Simulation summary

Hf₀.₅Zr₀.₅O₂ (orthorhombic, Pca21, polar) with 3.12% of the anions replaced by N and 3.12% by F, stress-free, one quasi-random Hf16Zr16O60N2F2 cell, uniform polarization reversal through the tetragonal structure
functional: DFT-LDA
remark: the same calculation in r2SCAN+rVV10 missed its lab check; real films switch at far lower fields
intrinsic switching field from the maximum slope of the energy path, forward: 14.0 MV/cm
intrinsic coercive field from the maximum slope of the switching path, backward: 14.5 MV/cm

gaseous La(OAc)3, name: tris(acetato)lanthanum
functional: binary-encounter-Bethe (BEB) theory on Hartree-Fock orbitals with an ωB97M-V threshold
remark: not checked against measurements
peak electron-impact total ionization cross section (TICS): 25.3 Å²
position of the maximum in the electron ionisation cross-section: 90 eV

amorphous oxide with a metal composition of In:Ga:Zn = 1:1:2, O atom (bonded to 1 In, 1 Ga and 1 Zn; 3.04 Å from the defect) at interstitial H (charge -1; as H on metal; nearest metals Zn at 1.7 Å, In at 2.0 Å, In at 2.8 Å, Zn at 3.1 Å and Ga at 3.4 Å)
functional: LAK on r2SCAN geometries
remark: such values missed their lab check; a learned potential made the glass; usually not the lowest form at this charge
oxygen-17 quadrupolar coupling C_Q: 3.99 MHz

amorphous In₂O₃, O atom (bonded to 4 In; 3.77 Å from the defect) at interstitial H (charge -1; as H on metal; nearest metals In at 1.9 Å, In at 2.0 Å, In at 2.8 Å, In at 3.0 Å and In at 3.3 Å)
functional: DFT (r2SCAN)
remark: not checked against measurements; a learned potential made the glass; usually not the lowest form at this charge; without the cell's charged background, about 0.2 eV higher per unit of positive charge; with the core hole its sign may differ
O 1s XPS binding energy shift (initial-state approximation) referenced to the mean of all O sites in the defect-free film: 0.54 eV
change in the atom's initial-state O 1s binding energy on introducing the defect: -0.15 eV

bare Ge(100) slab with p(2×2) dimer buckling, C atom (in C8H24N4Ta; bonded to 3 H and N; one of 8 alike) of the adsorbed product of the step Ta(NMe2)5 → Ta(NMe2)4* + NMe2*, coverage 0.78 per nm²
functional: r2SCAN ΔSCF on r2SCAN+rVV10 geometries
remark: not checked against measurements; the product may have lower forms
core-level C 1s binding-energy shift relative to C bonded to 3 H and N in gaseous Ta(NMe2)5: 0.15 eV
initial-state part of the C 1s shift (relative to C bonded to 3 H and N in gaseous Ta(NMe2)5): 1.74 eV
final-state (screening) part of the C 1s shift (relative to C bonded to 3 H and N in gaseous Ta(NMe2)5): -1.59 eV

amorphous oxide with a metal composition of In:Ga:Zn = 3:2:1, In atom (neighbours O at 2.14, 2.14, 2.22, 2.22 and 2.53 Å; H at 1.91 Å; nearest metal Ga at 3.00 Å; 1.91 Å from the defect) at an O vacancy holding two H (charge 0; as two H on metals; the missing O was bonded to 2 In and 1 Ga; nearest metals Ga at 2.0 Å, In at 2.0 Å, In at 2.2 Å, Ga at 3.2 Å and Ga at 3.4 Å)
functional: LAK ΔSCF on r2SCAN geometries
remark: not checked against measurements; a learned potential made the glass
In 3d chemical shift in binding energy, referenced to the average of all In sites in the defect-free film: 0.18 eV

a-Ru₅₀Ti₅₀, melt-quenched
functional: LDA on PBEsol geometries
remark: a learned potential made the glass
D(EF): 0.82 states/(eV atom)

alpha-alumina [R-3c, #167], nitrogen on the oxygen site next to germanium on the aluminum site (NO–GeAl), charge -1, spin 1/2, about C1 symmetry, nucleus: N with 1 Ge at 1.79 Å and 3 Al at 1.84 to 1.93 Å, part of the defect, 1.79 Å from the atom with the most spin
functional: hybrid DFT (HSE06)
remark: this charge is never the stable one
principal component of A(¹⁴N) with the smallest absolute value: 21.5 MHz
principal component of A(¹⁴N) with the second-largest magnitude: 21.6 MHz
¹⁴N HFC tensor principal value of greatest magnitude: 38.5 MHz
core polarisation term of the ¹⁴N isotropic HFCC: -4.93 MHz

As vacancy near the interface of Al₂O₃ on As-terminated GaAs(001), 3.6 Å into the GaAs from interface 1, the upper As-terminated (001) face of GaAs against Al2O3, at a site bonded to 4 Ga, Fermi level at the VBM of GaAs, against grey As
functional: HISS
remark: one site in one model; includes a wider rearrangement of the stack; the defect moves or rebonds away from this site; not checked against measurements
formation energy (q = +1): 2.64 eV

an isolated pair of neutral Hf and Tl atoms, lowest electronic state found, head-on collision, by centre-of-mass energy
functional: scalar-relativistic ωB97M-V
remark: not checked against measurements
distance of closest approach at 300 eV: 1.018 Å
distance of closest approach at 1000 eV: 0.776 Å
distance of closest approach at 3000 eV: 0.587 Å

single interstitial Bi atom in a-W₂C, relaxed from the largest voids, mean over sites
functional: DFT (r2SCAN)
remark: this method missed its lab check; a learned potential made the glass; other atoms move most in some hops; single hops understate the barrier to diffusion
lowest single-hop migration barrier: 1.91 eV

six-coordinate site of α-AlF₃(01-12), reaction Al* + 3 F* + NH3(g) → Al vacancy + AlF2(NH2)(g) + HF(g) at a top Al atom (originally bonded to 6 F), 1.92 nm² cell
functional: RPBE//r2SCAN+rVV10
remark: r2SCAN+rVV10 missed its lab check on which materials etch
overall reaction energy per atom removed: 4.17 eV